We ran DFT (PBEsol) on Co₂NiCu (space group P2₁/m, monoclinic) (-3% uniaxial deformation along [100]) and found that its unit cell dimension a is 4.161 Å, its length of lattice vector b is 2.497 Å, its length of lattice vector c is 8.234 Å, its theoretical density is 9.499 g/cm3, its average nearest-neighbor distance is 2.406 Å and its min. Co–1NN distance is 2.389 Å.
We ran HSE06 hybrid DFT on CaMgPH (space group R3̄m, rhombohedral) (+1% equibiaxial strain in (0001)) and found that its unit cell dimension a is 4.238 Å, its length of lattice vector c is 28.99 Å, its theoretical density is 2.129 g/cm3, its average nearest-neighbor distance is 2.273 Å, its min. P–1NN distance is 2.535 Å and its maximum first-shell P–neighbour separation r_max is 2.535 Å.